the reaction MoH2Cp2* → MoH2(Cp)* + (Cp)* on Mo(110) precovered with 6.8 O per nm², 1.75 nm² cell
functional: RPBE//rev-vdW-DF2
TS energy vs. gas-phase reactant: -1.26 eV

reaction PtCl2(CO)2* → PtCl2(CO)* + CO* on Si-terminated PtSi(011) (axes b < a < c) precovered with 3.8 N(CH3)2 per nm², supercell area of 1.58 nm²
functional: r2SCAN+rVV10//rev-vdW-DF2
remark: the same calculation in rev-vdW-DF2 missed its lab check on clean surfaces' barriers; any barrier to entering the layer is left out; DFT didn't follow the whole path
TS energy vs. gas-phase reactant: -0.86 eV

elementary step HCOOH* → COOH* + H* over Ru(10-15) in the presence of 1.8 adsorbed PhEt molecules per nm², 1.69 nm² cell, PhEt: ethylbenzene
functional: RPBE//rev-vdW-DF2
remark: any barrier to entering the layer is left out; the saddle is mainly another motion than the bond's breaking; the top lies below the separated reactants or products
TS energy vs. gas-phase reactant: -0.50 eV

chd* → cyclo[CH2CHCHCHCHCH]* + H* over iridium (111) precovered with 2.9 PF3 adsorbates per nm², 1.03 nm² cell, chd: 1,3-cyclohexadiene
functional: rev-vdW-DF2
remark: this method missed its lab check on clean surfaces' barriers; any barrier to entering the layer is left out
TS energy vs. gas-phase reactant: -1.73 eV

the reaction AlI3* → AlI2* + I* on Al/Sc-terminated Al3Sc(111) precovered with 4.3 N(CH3)2 per nm², 1.16 nm² cell
functional: rev-vdW-DF2
remark: this method missed its lab check on clean surfaces' barriers; the layer rearranges into a higher form than its reference, and a lower one may exist; any barrier to entering the layer is left out
TS energy vs. gas-phase reactant: -0.07 eV

reaction Al(CH3CH(CH2)CH3)2(hfac)* → Al(CH3CH(CH2)CH3)2* + hfac* on Al/Cu-terminated θ-CuAl2(101), hfac: hexafluoroacetylacetonate
functional: RPBE//rev-vdW-DF2
remark: the surface itself rearranges; DFT didn't follow the whole path
TS energy vs. gas-phase reactant: 1.09 eV

the reaction N2H4* → 2 NH2* on Rh(111) precovered with 3.0 PF3 per nm², 1.01 nm² cell
functional: RPBE//rev-vdW-DF2
remark: any barrier to entering the layer is left out
TS energy vs. gas-phase reactant: -0.24 eV

Al(CH3)F2(ads) → Al(CH3)F(ads) + F(ads) on the Pt(111) surface
functional: rev-vdW-DF2
remark: this method missed its lab check; the top lies below the separated reactants or products
TS energy vs. gas-phase reactant: -0.40 eV

*SiH3CH3 decomposition to *CH3 + *SiH3 over the Si-terminated (10-12) facet of NbSi2 already covered by 9.1 Cl adatoms per nm², supercell area of 1.53 nm²
functional: optB88-vdW//rev-vdW-DF2
remark: the same calculation in rev-vdW-DF2 missed its lab check on clean surfaces' barriers; the layer has a lower arrangement that the search missed; the surface itself rearranges; the layer rearranges into a lower form than its reference; the search may have missed a lower arrangement of the layer; may include a further rebuilding of the surface; only an estimate, as no saddle converged
TS energy vs. gas-phase reactant: 1.20 eV

the reaction Al(CH3)2Cl* → Al(CH3)Cl* + CH3* on Al-terminated RuAl(100) precovered with 6.5 CH3 per nm², 1.07 nm² cell
functional: optB88-vdW//rev-vdW-DF2
remark: the same calculation in rev-vdW-DF2 missed its lab check on clean surfaces' barriers; the saddle has no imaginary mode on a rigid slab; the layer rearranges into a higher form than its reference, and a lower one may exist
TS energy vs. gas-phase reactant: 0.87 eV

the reaction RuCl4* → RuCl3* + Cl* on Ru/Si-terminated CsCl-type RuSi(110) precovered with 6.2 Cl per nm², 0.97 nm² cell
functional: r2SCAN+rVV10//rev-vdW-DF2
remark: the same calculation in rev-vdW-DF2 missed its lab check on clean surfaces' barriers; the saddle has no imaginary mode on a rigid slab; the surface itself rearranges; the layer rearranges into a higher form than its reference, and a lower one may exist; the search may have missed a lower arrangement of the layer; any barrier to entering the layer is left out; may be bound too weakly, as this method favours another spin
TS energy vs. gas-phase reactant: -2.03 eV

the reaction Ni(CH2CHCH2)(Cp)* → Ni(CH2CCH2)(Cp)* + H* on Ni-terminated δ-Ni2Si(100) (axes b < a < c) precovered with 5.7 CH3 per nm², 1.05 nm² cell
functional: optB88-vdW//rev-vdW-DF2
remark: the same calculation in rev-vdW-DF2 missed its lab check on clean surfaces' barriers; the layer rearranges into a higher form than its reference, and a lower one may exist; any barrier to entering the layer is left out
TS energy vs. gas-phase reactant: -0.01 eV

the reaction MoO2Br2* → MoOBr2* + O* on Si-terminated tetragonal MoSi2(112) precovered with 16.9 Si per nm², 1.24 nm² cell
functional: RPBE//rev-vdW-DF2
remark: the layer has a lower arrangement that the search missed; the barrier may be too high, as the path starts above the reactants' lowest state; the surface itself rearranges; counts from the reactant's rearranged layer; the top may be too high, as its layer is in a higher form than the reactant's
TS energy vs. gas-phase reactant: -0.41 eV
change in transition-state energy from the clean surface, with both energies relative to the gas: 0.62 eV

SiH2I2(ad) → SiH2I(ad) + I(ad) on Ni/Si-terminated NiSi(111) precovered with 7.8 × 10¹⁴ Ni atoms/cm², supercell area of 1.16 nm²
functional: optB88-vdW//rev-vdW-DF2
remark: the same calculation in rev-vdW-DF2 missed its lab check on clean surfaces' barriers; the path may rise further; only an estimate, as no saddle converged; further bonds break past the saddle
TS energy vs. gas-phase reactant: -3.64 eV

Si2H6(ads) → SiH3SiH2(ads) + H(ads) on TaSi2(10-12) (Si termination, I precoverage 6.5 nm⁻²), supercell area of 1.53 nm²
functional: optB88-vdW//rev-vdW-DF2
remark: the same calculation in rev-vdW-DF2 missed its lab check on clean surfaces' barriers; the surface itself rearranges; the layer rearranges into a higher form than its reference, and a lower one may exist; the search may have missed a lower arrangement of the layer; any barrier to entering the layer is left out
TS energy vs. gas-phase reactant: 0.96 eV

Al(CH3)2Cl(ads) → Al(CH3)2(ads) + Cl(ads) on Al3Ti(110) (Al termination, Br precoverage 8.6 nm⁻²), supercell area of 1.4 nm²
functional: RPBE//rev-vdW-DF2
remark: the layer has a lower arrangement that the search missed; the surface itself rearranges; counts from the reactant's rearranged layer; the top may be too high, as its layer is in a higher form than the reactant's; may include a further rebuilding of the surface
TS energy vs. gas-phase reactant: 2.16 eV